First-principles data

Compound, Space group, Case, Theory, Remark, Result
tetragonal Sn2AuInNi2, P-4m2, -, BEEF-vdW, -, cell volume per atom 20.0 Å³ per atom
tetragonal Cr2LaSi2C, P4/mmm, -, r2SCAN meta-GGA, -, cell volume per atom 14.5 Å³ per atom
rhombohedral HgMgS2, R3m, -, GGA-PBEsol, -, cell volume per atom 24.0 Å³ per atom
monoclinic LaSr2NaSe4, P2/m, lattice fixed to that of NaSr2LaS4, HSE06 hybrid DFT, -, average distance from each atom to its closest neighbor 2.920 Å; mean Se-site bond distance (CN = 6) 2.976 Å
orthorhombic AgCuY2Sr2Se6, Amm2, -, GGA-PBEsol, -, effective mass of electrons 0.71 m_e
trigonal Bi2Pt2LaBa, P-3m1, -, r2SCAN meta-GGA, without LO-TO splitting, ω_max(Γ) 141 cm-1
tetragonal InSc7N8, I4/mmm, -, r2SCAN meta-GGA, doubtful, directionally averaged hole effective mass (harmonic mean) 0.368 m_e
ZnCd4S2Se3, R3m, "+2% biaxial strain in the (0001) plane, other dimensions held", r2SCAN+rVV10, -, strain energy E_s 7.907 meV per atom; mean in-plane stress (negative in compression) 2.353 GPa